DFT results

CsAgBr<sub>2</sub>I (I4/mmm, tetragonal) by PBEsol → formation energy -1.02 eV/atom
CsAgS<sub>3</sub> (C2/c, monoclinic), +2% biaxial strain in the (001) plane by HSE06 → volume 31.6 Å³/atom
C<sub>4</sub>H<sub>6</sub>N<sub>2</sub>Te<sub>2</sub>Ge (Pmmn, orthorhombic), at 3 GPa by CAM-B3LYP+SOC → calculated smallest direct gap 5.571 eV
Ti<sub>3</sub>Mo<sub>5</sub> (P4/mmm, tetragonal), +2.4% biaxial strain in the (110) plane, other dimensions held by PET-OMat-S (machine-learned potential) → energy relative to the unstrained cell 20.28 meV/atom, mean in-plane stress, positive in tension 8.152 GPa
Ca2Co3Zn (R-3m) by r²SCAN → magnetic moment 0.58 μB/atom
CoRuAg<sub>16</sub> (C2/m, monoclinic) by PBEsol (remark: doubtful) → density of states within about 0.4 eV of the Fermi level 0.639 states/eV per atom, spin polarisation near the Fermi level -19.66 %, largest spin moment on one atom 1.798 μB
K<sub>2</sub>BaMnV<sub>2</sub>O<sub>8</sub> (P-3m1, trigonal), -2% biaxial strain in the (11-20) plane by HSE12 → calculated band gap 4.27 eV
La2SbSe (Fd-3m), +1.2% biaxial strain in the (001) plane by r²SCAN → volume 32.5 Å³/atom
Ca<sub>2</sub>Cu<sub>2</sub>Cr<sub>2</sub>TeS<sub>5</sub> (Pm, monoclinic) by LDA → magnetic moment 0.50 μB/atom
Ga₂CrTeO₈ (Cmmm) by r²SCAN → volume 10.2 Å³/atom
LaMnSbO<sub>6</sub> (P312, trigonal), at 6 GPa by r²SCAN → largest spin moment on one atom 2.618 μB, orbital moment of the most magnetic element -0.018 μB
Mn<sub>2</sub>Ni<sub>3</sub>Au<sub>3</sub> (Pmmm, orthorhombic) by PBEsol → calculated band gap 0.00 eV
A15 Cr3Ru (Pm-3n) by LDA → volume 11.6 Å³/atom
Zr<sub>2</sub>ZnAl (Pmmm, orthorhombic) by HSE06 → calculated band gap 0.00 eV
Ti2Ni3Cu3 (R32) by MACE-MPA-0 (machine-learned potential) → lowest optical phonon at the zone centre (negative if imaginary) 82.14 cm⁻¹
Hf<sub>4</sub>AlC<sub>2</sub>As (P-6m2, hexagonal) by LDA → formation energy -0.89 eV/atom
Tl<sub>3</sub>ClBr<sub>2</sub> (P-3m1, trigonal) by LDA → calculated band gap 2.11 eV
SrLaRu<sub>2</sub>Ge<sub>2</sub> (P4mm, tetragonal), +4.5% shear strain between [100] and [001] by HSE06 → calculated band gap 0.00 eV
AgCu<sub>3</sub>Al<sub>6</sub> (P3m1, trigonal) by PET-OMat-S (machine-learned potential) → bulk modulus 93 GPa
TlNa<sub>4</sub>Cl<sub>5</sub> (Immm, orthorhombic) by vdW-DF-cx → lowest optical phonon at the zone centre (negative if imaginary) 29.98 cm⁻¹
NiAs-type IrSn (P6<sub>3</sub>/mmc, hexagonal) by HSE06 → formation energy -0.35 eV/atom
dicalcium nitride (R-3m, rhombohedral) by r²SCAN (remark: doubtful: it includes the strain energy of another functional's geometry) → formation energy -0.89 eV/atom
V<sub>3</sub>WSi<sub>2</sub>C<sub>6</sub> (P3m1, trigonal) by MACE-MPA-0 (machine-learned potential) → volume 11.4 Å³/atom
BaSrCoVO<sub>6</sub> (F-43m, cubic) by PBEsol → formation energy -2.36 eV/atom
Pd3Au8 (C2/m) by MS-PBEl → density of states within about 0.4 eV of the Fermi level 0.335 states/eV per atom
lead tetragermanate (C2, monoclinic), +3.6% uniaxial strain along [100], other dimensions held by G0W0+BSE → binding energy of the lowest direct exciton 0.810 eV, energy of the lowest bright exciton 4.573 eV, refractive index at 589 nm with excitons 2.040 [measured: unstrained PbGe4O9 (otjisumeite): refractive index = 1.943 (single crystal, at 589 nm, greatest principal value)]
Hf<sub>4</sub>Rh<sub>4</sub>Sb<sub>3</sub>As (P-43m, cubic) by M06-SX → calculated band gap 1.54 eV
Co<sub>2</sub>NiIr<sub>2</sub>Al<sub>5</sub> (P-1, triclinic), C2/m order by SOGGA11 → density of states within about 0.4 eV of the Fermi level 0.462 states/eV per atom, spin polarisation near the Fermi level 2.34 %, largest spin moment on one atom 0.382 μB
PtNi5Si6 (Pmm2) by PBEsol → density 7.646 g/cm³, mean distance to the nearest neighbour 2.315 Å, lattice constant a 3.086 Å, lattice constant b 3.262 Å, lattice constant c 14.18 Å, mean distance from the Pt site to its 6 nearest neighbours 2.461 Å
SrPbHf2O6 (Imm2) by HSE06+BSE → reflectance at 589 nm 16.83 %, refractive index at 589 nm 2.391
Pr<sub>2</sub>Zr<sub>2</sub>O<sub>5</sub>S<sub>2</sub> (I4/mmm, tetragonal), at 7.5 GPa by HSE06 → calculated band gap 2.82 eV
Cd4MgHgBe2Te8 (Imm2), +2.4% shear strain between [001] and [010] by PET-OMat-S (machine-learned potential) → energy relative to the unstrained cell 1.294 meV/atom, shear stress 0.523 GPa